Computed values

r²SCAN predicts that Br at infinite dilution in TiNb₂C₃ (C2/m, No. 12) has a C-site substitutional solution enthalpy of Br of 3.54 eV, a ΔH_sol(Br on C site) at saturation of 4.81 eV and a relaxation volume of Br on the C site of 15.8 Å^3.